First-principles data

With r2SCAN, we obtain for Cl6 Ti1 V1 [C2/m] a largest on-site spin moment of 2.240 μB.
Calculations on Cd substituting for In (CdIn) (site 1 of 2) in Ag1 In4 Zr5 [P4/mmm] (1/16 substitution) with r2SCAN yield a ΔE<sub>sub</sub> of 0.48 eV.
With HSE06, we obtain for a neutral S vacancy (VS) (next to 3 La) in Ba1 La2 S4 [Cmcm] (relative to the pure elements, supercell of 28 atoms) (remark: doubtful: it includes the strain energy of another functional's geometry) a defect formation energy of 4.58 eV.
With HSE06, we obtain for the Co1 Fe5 (11-20) surface [P-3m1] (film thickness 7.9 Å) a computed energy gap of 0.00 eV.
Calculations on Ge3 Ni1 Pt2 Ti1 Zr2 [Imm2] with r2SCAN yield a directionally averaged hole effective mass (harmonic mean) of 0.496 m_0 and a mixing enthalpy with respect to Imm2 Ti<sub>3</sub>Pt<sub>2</sub>NiGe<sub>3</sub> and Imm2 Zr<sub>3</sub>Pt<sub>2</sub>NiGe<sub>3</sub> of 14.56 meV atom⁻¹.
With PBEsol, we obtain for a neutral La vacancy (VLa) in Ba1 La1 N1 O1 [Pca2<sub>1</sub>] (relative to the pure elements, supercell of 32 atoms) a defect formation energy of 7.63 eV.
Calculations on a neutral Cu vacancy (VCu) in Cu4 Mg1 Pt1 [F-43m] (relative to the pure elements, supercell of 24 atoms) with r2SCAN yield a defect formation energy of 0.78 eV.
With LDA, we obtain for the AlB2-type ScB<sub>2</sub> (10-11) surface [P6/mmm] (film thickness 8.5 Å) (remark: doubtful: it includes the strain energy of another functional's geometry) a specific surface energy of 2.74 J/m^2.
Calculations on a 2D slab of Pt1 S2 Se2 Sn1 [Cm] (1L) with HSE06+D3 (remark: doubtful) yield a conduction band minimum below the vacuum level of 4.32 eV.
With OFR2, we obtain for a neutral Mo vacancy (VMo) in Ca1 Mo2 O4 [Cmcm] (42 atoms/cell) a mean density of states in a window of roughly ±0.4 eV centred on E<sub>F</sub> of 0.373 states/eV per atom.
Calculations on the (010) surface of Cu3O2F2 [P21/c] (6.0 Å film) with HSE06 yield a computed energy gap of 2.89 eV.
With HSE06, we obtain for As substituting for O (AsO) (2-fold site) in O4 W1 Zn1 [P2/c] (1/16 substitution) (remark: doubtful: it relaxed to a cell whose proportions differ from the given one's by over 8%) a ΔE<sub>sub</sub> of 5.54 eV.